Crystal & System & Functional & Remark & Energetically favoured defect charge q throughout the energy gap of 4H-SiC [e] \\
\hline
O vacancy near the interface of SiO$_{2}$ on the (0001) and (000-1) faces of 4H-SiC & 5.0 Å into the amorphous SiO$_{2}$ from interface 1, the Si face (0001) of 4H-SiC against SiO$_{2}$, site bonded to 2 Si & r2SCAN & one site in one model; shallow levels aren't counted & 0.00 \\